Computed values

W₂GaC (#194) (in the Cr₂GaC lattice) was studied in SevenNet-0 (machine-learned potential), where its bulk modulus equals 669 GPa.
Within HSE06, EuPd₂Si₂ (#129) is found to have a bulk modulus of 106 GPa.